First-principles data

We ran LDA on CaRhP (P6<sub>3</sub>/mmc, No. 194) (using the CaAuP cell parameters) and found that its density of states within about 0.2 eV of the Fermi level is 0.716 states/eV per atom and its largest spin moment on one atom is 0.000 μB. When ScCo<sub>2</sub>Al (Fm-3m, No. 225) (using the ScCo<sub>2</sub>Sn cell parameters) is calculated with HSE, the density of states within about 0.2 eV of the Fermi level is 0.431 states/eV per atom, the spin polarisation near the Fermi level is -1.16 % and the largest spin moment on one atom is 1.907 μB. When Li<sub>3</sub>Tl (Fm-3m, No. 225) (under an applied pressure of 1.5 GPa) is calculated with HSE, the density of states within about 0.2 eV of the Fermi level is 0.325 states/eV per atom and the mean Fermi velocity is 10.10 10⁵ m/s. We ran GGA-PBEsol on Mg2VTaN4 (P2/m) (on the lattice of Mg2TiTaN4) and found that its density of states within about 0.2 eV of the Fermi level is 0.373 states/eV per atom, its spin polarisation near the Fermi level is 45.74 % and its largest spin moment on one atom is 1.003 μB.